First-principles data

formula  symmetry  theory  avg. Bader charge (Cr) [e]  avg. Bader charge (V) [e]  avg. Bader charge (S) [e]
CrV2S4  C2/m  DFT-r2SCAN  1.37  1.43  -1.06